First-principles data

harmonic transition-state theory on r2SCAN+rVV10//rev-vdW-DF2 gives the reaction CH3C(O)2CHC(CH3)O* → CH3C(CH)O* + CH3C(O)O* on Ir(211) (remark: the same calculation in rev-vdW-DF2 missed its lab check on barriers) a log10 of the rate constant of the forward reaction in s⁻¹ at 200 °C of 10.4, a log10 of the rate constant of the forward reaction in s⁻¹ at 300 °C of 11.0, a log10 of the rate constant of the forward reaction in s⁻¹ at 400 °C of 11.3 and a log10 of the site-normalized backward rate constant in s⁻¹ at unit coverages, 300 °C of -7.2.
LAK ΔSCF on r2SCAN geometries predicts that an O atom (neighbours Ga at 1.86 Å (which has 5 O), Zn at 1.94 Å (4 O), In at 2.13 Å (5 O); 2.62 Å from the defect) at an O vacancy (charge 0; the missing O was bonded to 2 Ga and 1 Zn; nearest metals Zn at 1.6 Å, Ga at 1.8 Å, Ga at 1.8 Å, Zn at 3.2 Å and In at 3.4 Å) in non-crystalline InGaZnO4 formed by cooling at 270 kelvin per picosecond (remark: not checked against measurements; a learned potential made the glass) has an O 1s BE shift vs. mean O BE of the defect-free film of 0.05 eV.
r²SCAN predicts that interstitial C at the coincidence interface of Si-terminated NiSi2(111) with Ti-terminated TiN(111) (one impurity atom per 0.88 nm², near-coincidence match of 7:12 surface cells, in-plane rotation 10.9°, misfit accommodated by straining TiN -2.8% and -2.8%) (remark: not checked against measurements; an idealized interface, with no sites tried inside the TiN; the conductor would break within itself first) has an energy to move a solute from an interstitial site in bulk NiSi2 to the NiSi2 fracture surface (negative if bound) of -1.34 eV.
B2GP-PLYP-D3(BJ)//ωB97X-D3(BJ) predicts that the dissociative (e,2e) reaction of gas-phase FSO3H leading to neutral HOSFO and the O⁺ ion (parent molecule: fluorosulfonic acid) (remark: not checked against measurements) has a thermodynamic energy threshold E_thr at 0 K of 17.87 eV.